First-principles data

DFT-PBE run on tetragonal PdBi₂ finished: mean density of states in a window of roughly ±0.2 eV centred on EF = 0.440 states/eV per atom
GFN1-xTB (tight binding) run on Co4GeSi3 (space group R3), +1% uniaxial strain along [1-100] finished: cell volume per atom = 11.6 Å³ per atom